DFT results

Calculations on Ta3Re (Immm) (spin-orbit: if heavy) with Ziman's formula (on r2SCAN's electron-phonon coupling, with PBEsol's spin-orbit correction) yield a d ln ρe-ph/dT at T = 300 K (r2SCAN, SOC-corrected where applicable) of 0.360 % per K.